Calculated properties

With r2SCAN with HSE06 band edges, we obtain for In replacing B in cubic boron arsenide (dopant-favourable growth limit, (Δμ_In, Δμ_B) = (-0.78, -0.24) eV with respect to the elements) (remark: not converged with the cell's size; the defect may not keep this charge in a larger cell; not checked against measurements) a formation energy (charge +2, Fermi level at VBM) of 4.15 eV and a formation energy (charge +1, Fermi level at VBM) of 3.72 eV.

Calculations on vanadium replacing Si in ordered Ge0.25Si0.75 (#115) (ordered alloy, 2g site coordinated by 2 Si and 2 Ge (mean distance 2.38 Å), growth conditions minimizing the formation energy, μ_V = -1.39 eV and μ_Si = 0 eV referenced to the elemental phases) with r2SCAN with HSE06 band edges (remark: the defect may not keep this charge in a larger cell; not checked against measurements) yield a formation energy (charge -2, Fermi level at VBM) of 5.82 eV.

Calculations on La on Zn's site in zinc-blende ZnSe (F-43m) (in the growth that favours it most, with chemical potentials relative to the elements of -3.31 eV for La and -0.01 eV for Zn) with r2SCAN with HSE06 band edges (remark: not converged with the cell's size; not checked against measurements) yield a formation energy (charge +1, Fermi level at VBM) of 0.48 eV and a midgap formation energy of 1.69 eV.

With r2SCAN with HSE06 band edges, we obtain for P replacing O in hexagonal lanthana (#164) (2d site, 4 La + 3 O neighbors, d_avg = 2.60 Å, growth conditions minimizing its formation energy, μ_P = -0.62 eV and μ_O = -4.12 eV relative to the elemental phases) (remark: an unsure finite-size correction; not checked against measurements) a formation energy (charge +5, Fermi level at VBM) of -11.22 eV.

Calculations on a Mn interstitial defect in h-boron nitride (optimal growth conditions for doping, Mn at -0.1 eV on a chemical-potential scale where the pure element is 0) with r2SCAN+rVV10 with HSE06 band edges (remark: a lower state may be missing; not checked against measurements) yield a formation energy (charge +1, Fermi level at VBM) of 0.72 eV, a formation energy (charge 0, Fermi level at VBM) of 4.02 eV, a formation energy (charge -1, Fermi level at VBM) of 9.16 eV and a midgap formation energy of 3.47 eV.

Calculations on a B interstitial defect in bixbyite indium(III) oxide (#206) (optimal growth conditions for doping, B at -2.19 eV on a chemical-potential scale where the pure element is 0) with r2SCAN with HSE06 band edges + a hydrogenic model with r2SCAN's band mass (remark: a lower state may be missing; not checked against measurements) yield a formation energy (charge +2, Fermi level at VBM) of -3.68 eV, a formation energy (charge +1, Fermi level at VBM) of -1.18 eV and a formation energy (charge 0, Fermi level at VBM) of 1.40 eV.

Calculations on Re replacing Si in quartz (silicon dioxide) (#154) (dopant-favourable growth limit, (Δμ_Re, Δμ_Si) = (0, -4.13) eV with respect to the elements) with r2SCAN with HSE06 band edges (remark: the defect may not keep this charge in a larger cell; an unsure finite-size correction; not checked against measurements) yield a formation energy (charge -4, Fermi level at VBM) of 31.82 eV.

With DFT-HSE06, we obtain for interstitial Ar in cubic Y2O3 (Ia-3) (with the pure elements as reservoirs) (remark: a lower state may be missing; the guest may have taken a host atom's site; not checked against measurements) a formation energy (charge +2, Fermi level at VBM) of 2.31 eV.

Calculations on Mo on Ti's site in rutile TiO2 (P42/mnm) (in the growth that favours it most, with chemical potentials relative to the elements of 0 eV for Mo and -3.62 eV for Ti) with r2SCAN with HSE06 band edges (remark: not checked against measurements) yield a formation energy (charge +2, Fermi level at VBM) of -4.31 eV, a formation energy (charge +1, Fermi level at VBM) of -2.06 eV, a formation energy (charge 0, Fermi level at VBM) of 0.46 eV, a formation energy (charge -1, Fermi level at VBM) of 3.11 eV and a midgap formation energy of -0.93 eV.

With DFT-HSE06, we obtain for W replacing Al in 2H-aluminum nitride (chemical potentials referenced to the elemental phases) (remark: a hybrid suits this metal reservoir poorly; not checked against measurements) a formation energy (charge -1, Fermi level at VBM) of 11.23 eV and a formation energy (charge -2, Fermi level at VBM) of 16.34 eV.

With DFT-HSE06, we obtain for an As interstitial defect in o-hafnia (#29) (chemical potentials referenced to the elemental phases) (remark: a lower state may be missing; not checked against measurements) a formation energy (charge +1, Fermi level at VBM) of 4.11 eV and a formation energy (charge -1, Fermi level at VBM) of 11.56 eV.

With r2SCAN with HSE06 band edges, we obtain for Co on Al's site in zinc-blende AlP (F-43m) (in the growth that favours it most, with chemical potentials relative to the elements of -0.53 eV for Co and -0.98 eV for Al) (remark: not checked against measurements) a formation energy (charge +2, Fermi level at VBM) of 1.67 eV, a formation energy (charge +1, Fermi level at VBM) of 1.64 eV, a formation energy (charge 0, Fermi level at VBM) of 2.04 eV, a formation energy (charge -1, Fermi level at VBM) of 2.90 eV, a formation energy (charge -2, Fermi level at VBM) of 5.56 eV and a midgap formation energy of 1.76 eV.

With r2SCAN+rVV10 with HSE06 band edges, we obtain for B replacing Se in cristobalite-like germanium diselenide (#122) (dopant-favourable growth limit, (Δμ_B, Δμ_Se) = (-0.11, -0.42) eV with respect to the elements) (remark: not checked against measurements) a formation energy (charge -1, Fermi level at VBM) of 3.66 eV, a formation energy (charge -2, Fermi level at VBM) of 5.55 eV, a formation energy (charge -3, Fermi level at VBM) of 7.42 eV and a midgap formation energy of 2.48 eV.

Calculations on P replacing Mg in rock-salt magnesia (dopant-favourable growth limit, (Δμ_P, Δμ_Mg) = (0, -2.1) eV with respect to the elements) with r2SCAN with HSE06 band edges (remark: not checked against measurements) yield a formation energy (charge +2, Fermi level at VBM) of -2.10 eV and a formation energy (charge +1, Fermi level at VBM) of 0.68 eV.

Calculations on a B interstitial defect in 3C-silicon carbide (#216) (optimal growth conditions for doping, B at -0.03 eV on a chemical-potential scale where the pure element is 0) with r2SCAN with HSE06 band edges (remark: a lower state may be missing; not checked against measurements) yield a formation energy (charge +2, Fermi level at VBM) of 2.50 eV, a formation energy (charge +1, Fermi level at VBM) of 4.19 eV and a formation energy (charge -1, Fermi level at VBM) of 9.24 eV.

With r2SCAN+rVV10 with HSE06 band edges, we obtain for S replacing As in zinc-blende indium(III) arsenide (#216) (dopant-favourable growth limit, (Δμ_S, Δμ_As) = (-1.41, -0.72) eV with respect to the elements) (remark: not checked against measurements) a formation energy (charge +1, Fermi level at VBM) of -0.40 eV and a midgap formation energy of -0.19 eV.

With r2SCAN+rVV10 with HSE06 band edges + a hydrogenic model with r2SCAN's band mass, we obtain for a Mg interstitial defect in zinc-blende indium(III) antimonide (optimal growth conditions for doping, Mg at -0.55 eV on a chemical-potential scale where the pure element is 0) (remark: an unsure finite-size correction; a lower state may be missing; not checked against measurements) a formation energy (charge +1, Fermi level at VBM) of 0.53 eV and a formation energy (charge 0, Fermi level at VBM) of 0.88 eV.

With r2SCAN with HSE06 band edges, we obtain for Bi replacing As in CuAu-I Ga0.5Al0.5As (ordered alloy, under the most favorable growth conditions for the defect, Δμ_Bi = 0 eV and Δμ_As = -0.85 eV relative to the elemental phases) (remark: the defect may not keep this charge in a larger cell; not checked against measurements) a formation energy (charge +2, Fermi level at VBM) of 1.13 eV and a formation energy (charge +1, Fermi level at VBM) of 0.82 eV.

With r2SCAN with HSE06 band edges + a polaron self-interaction correction, we obtain for Na replacing Ge in argutite (germania) (dopant-favourable growth limit, (Δμ_Na, Δμ_Ge) = (-2.81, -3.25) eV with respect to the elements) (remark: not checked against measurements) a formation energy (charge -2, Fermi level at VBM) of 9.61 eV and a midgap formation energy of 5.86 eV.

Calculations on S replacing F in fluorite calcium fluoride (dopant-favourable growth limit, (Δμ_S, Δμ_F) = (0, -3.91) eV with respect to the elements) with r2SCAN with HSE06 band edges (remark: an unsure finite-size correction; not checked against measurements) yield a formation energy (charge +5, Fermi level at VBM) of -7.20 eV, a formation energy (charge +4, Fermi level at VBM) of -6.05 eV and a formation energy (charge +3, Fermi level at VBM) of -5.12 eV.

With DFT-HSE06, we obtain for P replacing O in cubic scandia (chemical potentials referenced to the elemental phases) (remark: an unsure finite-size correction; not checked against measurements) a formation energy (charge +5, Fermi level at VBM) of -6.41 eV.

With r2SCAN+rVV10 with HSE06 band edges, we obtain for Si replacing Al in zinc-blende aluminum antimonide (dopant-favourable growth limit, (Δμ_Si, Δμ_Al) = (0, -0.48) eV with respect to the elements) (remark: not checked against measurements) a formation energy (charge +1, Fermi level at VBM) of -0.01 eV, a formation energy (charge -1, Fermi level at VBM) of 3.03 eV and a formation energy (charge -2, Fermi level at VBM) of 5.18 eV.

With r2SCAN with HSE06 band edges, we obtain for a Cl interstitial defect in sapphire (aluminum oxide) (optimal growth conditions for doping, Cl at -1.2 eV on a chemical-potential scale where the pure element is 0) (remark: a lower state may be missing; not checked against measurements) a formation energy (charge +2, Fermi level at VBM) of 5.93 eV and a formation energy (charge 0, Fermi level at VBM) of 11.35 eV.

Calculations on P replacing Al in ordered Sc0.125Al0.875N (#8) (ordered alloy structure, 2a position with 4 bonds to N averaging 1.91 Å in the host, growth conditions minimizing the defect formation energy, μ − μ(element) = -0.12 eV for P and -2.17 eV for Al) with r2SCAN with HSE06 band edges (remark: the host itself is unstable; the chemical potentials are unsure; an unsure finite-size correction; not checked against measurements) yield a formation energy (charge -3, Fermi level at VBM) of 17.38 eV and a formation energy (charge -4, Fermi level at VBM) of 22.53 eV.